Computed values

Calculations on AlHMe2 adsorbed on α-cristobalite SiO2(101) with 2.4 OSiMe3 and 2.4 OH per nm² (molecular adsorption, coverage 0.61 nm⁻²) with r2SCAN+rVV10 (remark: distant slab atoms move, so it may depend on the cell's size; one of several forms of this termination) yield a shortest Al-O bond length between adsorbate and surface of 1.99 Å, a largest adsorption-induced change in Al-C bond length of 0.033 Å and a largest adsorption-induced change in Al-H bond length of 0.019 Å.
With r2SCAN+rVV10, we obtain for AlMe3 adsorbed on hydroxylated bixbyite In2O3(111), with 3.4 bridging OH per nm² (molecular adsorption, coverage 0.56 nm⁻²) (remark: at best metastable, as a reacted form is lower in r2SCAN+rVV10) a shortest Al-O bond length between adsorbate and surface of 1.84 Å and a largest adsorption-induced change in Al-C bond length of 0.114 Å.
Calculations on AlMe3 adsorbed on Si(100)-(2×1), with one OH and one H on each dimer, and every OH on the same side of the row (molecular adsorption, coverage 0.85 nm⁻²) with r2SCAN+rVV10 (remark: at best metastable, as a reacted form is lower in r2SCAN+rVV10) yield a shortest Al-O bond length between adsorbate and surface of 1.95 Å and a largest adsorption-induced change in Al-C bond length of 0.035 Å.
Calculations on Al(NEt2)3 adsorbed on hydroxylated α-Al2O3(0001), with 15.3 bridging OH per nm² (molecular adsorption, coverage 0.73 nm⁻²) with r2SCAN+rVV10 (remark: a bond of the surface opens) yield a shortest Al-O bond length between adsorbate and surface of 1.91 Å, a length of the shortest O-H···N H-bond, measured from the surface H atom to the acceptor of 1.81 Å, a largest adsorption-induced change in Al-N bond length of 0.116 Å, a largest adsorption-induced change in C-N bond length of 0.024 Å and a largest change in C–C bond distance upon adsorption of 0.010 Å.
Calculations on AlMe3 adsorbed on hydroxylated anatase TiO2(001), with 4.7 terminal OH per nm² (coverage 0.78 per nm², intact) with r2SCAN+rVV10 (remark: the real surface's reconstruction is left out; at best metastable, as a reacted form is lower in r2SCAN+rVV10) yield a shortest Al-O bond length between adsorbate and surface of 1.93 Å and a largest adsorption-induced change in Al-C bond length of 0.035 Å.
With r2SCAN+rVV10, we obtain for AlMe2Cl adsorbed on hydroxylated β-Ga2O3(010), with 5.8 terminal OH and 5.8 bridging OH per nm² (molecular adsorption, coverage 0.73 nm⁻²) a shortest Al-O bond length between adsorbate and surface of 1.84 Å, a length of the shortest O-H···Cl H-bond, measured from the surface H atom to the acceptor of 2.27 Å, a largest adsorption-induced change in Al-Cl bond length of 0.182 Å and a largest adsorption-induced change in Al-C bond length of 0.013 Å.
With r2SCAN+rVV10, we obtain for AlCl3 adsorbed on TiN(111), with a full layer of O in the places of the next N, and H on one O in three (coverage 1.08 per nm², intact) (remark: an idealized termination) a shortest Al-O bond length between adsorbate and surface of 1.81 Å, a length of the shortest O-H···Cl H-bond, measured from the surface H atom to the acceptor of 1.99 Å and a largest adsorption-induced change in Al-Cl bond length of 0.085 Å.